PBE0-D3(BJ)//ωB97X-D3(BJ) gives the gas-phase association complex of MoCl$_{5}$ and Si(OOH)(OSiH$_{3}$)$_{3}$ preceding formation of Mo(OOSi(OSiH$_{3}$)$_{3}$)Cl$_{4}$ with loss of HCl (doublet; second reactant: a molecular model of a hydroperoxide; surface modeled: silica) (remark: not checked against measurements) a ΔH_298 with respect to the isolated reactants of -70.1 kJ/mol.
scalar-relativistic r2SCAN gives an isolated neutral He–Y atom pair (lowest state found, E$_{int}$/V$_{nn}$, with V$_{nn}$ the nuclear repulsion energy) (remark: not checked against measurements) a screening function χ at an internuclear separation of 3.5 Å of 0.000145.
r2SCAN with spin–orbit coupling + Boltzmann transport with a constant relaxation time predicts that orthorhombic Pt$_{2}$Mo (Immm) (relaxed using the r2SCAN functional, a the shortest axis and c the longest) (remark: the same calculation in r2SCAN missed its lab check on Hall coefficients for a constant mean free path; the lattice has imaginary phonons at 295 K in one or more functionals; so anisotropic that a polycrystal's value can lie far from the mean) has an ordinary Hall coefficient R$_{0}$ at 295 K in a weak field parallel to a (negative for electron-like carriers) of 3.67 ×10⁻¹⁰ m³/C, a 295 K ordinary Hall coeff. (low field, B along b, − for electrons, + for holes) of 0.654 ×10⁻¹⁰ m³/C, an ordinary part of the weak-field Hall coefficient at 295 K for H//c (R$_{H}$ < 0 if electron-like) of 1.34 ×10⁻¹⁰ m³/C and a low-field ordinary Hall constant at 295 K, averaged over field directions (positive if hole-like) of 1.89 ×10⁻¹⁰ m³/C.
HSE06 hybrid DFT gives a N substitutional on O in orthorhombic HfO$_{2}$ (Pca2$_{1}$) (lowest formation energy configuration for each q) (remark: not checked against measurements) a minimum eigenvalue of the elastic dipole tensor P(q = -1), electron chemical potential at the VBM (positive for a defect that expands the host) of 0.6 eV, an elastic dipole P$_{mid}$ (intermediate eigenvalue, positive for outward expansion of the crystal), charge -1, E$_{F}$ = VBM of 5.2 eV and a largest principal elastic dipole component, q = -1, Fermi level referenced to and set at the VBM (positive sign for lattice dilation) of 5.7 eV.
r2SCAN+rVV10 on rev-vdW-DF2 geometries predicts that an ordered monolayer of the thiol C18H38S (R-SH → RS* + H*, R = octadecyl, H* on a surface anion) on bare rutile SnO2(110) (remark: not checked against measurements; sensitive to the slab's thickness; a small difference, which magnifies errors; at one density or more, the slab's gap closes, so charge may pass between its sides) has a ΔE per added molecule (3.11 → 4.66 molecules/nm², ΔE < 0 favorable) of -1.6 eV.
transition-state theory on optB88-vdW//r2SCAN+rVV10 gives the reaction MoCl5 → MoCl4* + Cl* (with one of the surface's O pulled off it and onto the Mo) on amorphous TiO$_{2}$ surface with an OH density of 4.1 nm⁻² (1.46 nm² supercell, gas pressure 10 Pa) (remark: r2SCAN+rVV10 missed its lab check on sticking probabilities; a higher saddle may lie on the way; one patch of a glass that a learned potential made; other bonds change too) a log10 of the reverse rate constant in s⁻¹ at 250 °C of 5.8.
rev-vdW-DF2 gives the elementary step acac* → CH$_{3}$C(O)CHC(CH$_{2}$)O* + H* on the (10$\bar{1}$1) surface of ruthenium (acac: acetylacetonate) a TS C···H distance (bond cleavage) of 1.50 angstrom, a magnitude of the imaginary frequency at the transition state in the rigid-slab approximation of 857 1/cm, a transition-state net Bader charge of the adsorbate of -1.11 e and a zero-point vibrational energy correction to the forward reaction barrier of -0.10 eV.
HSE06 on r2SCAN geometries gives an In atom (bonded to 5 O; 3.74 Å from the defect) at an O vacancy holding one H (charge -1; as H on metal; the missing O was bonded to 4 In; nearest metals In at 1.9 Å, In at 2.0 Å, In at 2.3 Å, In at 2.3 Å and Ga at 3.5 Å) in amorphous In-Ga-Zn-O (In:Ga:Zn = 3:1:2) (remark: such values missed their lab check, which had only other elements; a learned potential made the glass; metals trap two of the electrons, and in HSE06 such forms are almost never as stable as charge +1) a ¹¹⁵In C_Q of 115 MHz.
r2SCAN on HSE06 geometries gives B on Si's site next to a vacancy of Si in zinc-blende SiGe (F-43m) (an ordered alloy, charge 0, spin 1/2, about Cs symmetry, nucleus: Si with 4 Ge at 2.41 Å, 6.1 Å from the atom with the most spin) (remark: the isotropic part lacks core polarization) an isotropic ²⁹Si hyperfine parameter A$_{iso}$ of -11.5 MHz and an anisotropic ²⁹Si hyperfine constant b (A∥ = a + 2b) of -1.77 MHz.
ωB97X-D3(BJ) predicts that the product complex (PC) for the ligand exchange TaI₅(g) + AlCl₃(g) → TaClI₄(g) + AlCl₂I(g) (multiplicity = 1) has an entropy relative to the separated reactants at 298 K and 1 bar of -176.9 J/(mol K), a r(Ta–Cl) for the extra bond linking the two reactants of 2.60 angstrom, a Mayer bond order of the additional Ta–Cl bond between the two reactants of 0.52 and a total Hirshfeld charge of the reactant 1 fragment of 0.05 e.
r2SCAN on HSE06 geometries gives a complex of a C-on-Si antisite defect and a missing Si atom in 4H-SiC (4H host, one h and one k site of the Si sublattice, -3 charge state, spin-1/2, near-Cs symmetry) a total net spin on carbon atoms of 0.97 electrons and a total net spin on silicon atoms of 0.03 electrons.
DD-PBE0 on r2SCAN+rVV10 geometries gives RP-structured Ba$_{2}$TiO$_{4}$ ((001)-oriented film under -2% biaxial strain, space group I4/mmm) (remark: not checked against measurements) a theoretical band gap of 3.6 eV.
r2SCAN+rVV10 predicts that near-interface V_O, amorphous HfO$_{2}$ on 1L MoS$_{2}$ (within a-HfO$_{2}$, 3.1 Å beyond interface 1, first shell of 3 Hf) (remark: one site in one model; one charge is only metastable; a lower structure may be missing; the same calculation in HSE06 missed its lab check) has a CTL (+2/+1) referenced to the VBM of single-layer MoS$_{2}$ of 1.74 eV.
r2SCAN-D4//ωB97X-D3(BJ) predicts that gaseous [LiH]2 (name: lithium hydride dimer) (remark: not checked against measurements; the ion is at best metastable) has an EA_ad (rearranged anion structure) of 0.14 eV and a VDE of the rearranged anion of 1.09 eV.
r2SCAN meta-GGA gives an O atom (bonded to 2 In and 1 Ga; 2.89 Å from the defect) at an O vacancy holding one H (charge +1; as H on metal; the missing O was bonded to 2 In and 1 Ga; nearest metals Ga at 1.7 Å, In at 2.1 Å, In at 2.8 Å, Ga at 3.1 Å and Ga at 3.2 Å) in amorphous In-Ga-O with In:Ga = 1:1 (remark: such values missed their lab check; a learned potential made the glass) an electric quadrupole coupling constant C_Q of the O-17 nucleus of 5.36 MHz and a η$_{Q}$ of 0.05.
r2SCAN+rVV10 predicts that SiI4 adsorbed on bare C54-TiSi2(001) (coverage 0.64 per nm², intact) (remark: not checked against measurements; partly dissociated, with a bond stretched by over 18%; the thin slab distorts; the surface is metastable, as it has a lower form; at best metastable, as a reacted form is lower in r2SCAN+rVV10; a bond of the surface opens) has a binding energy to the surface (negative if bound) of -3.46 eV.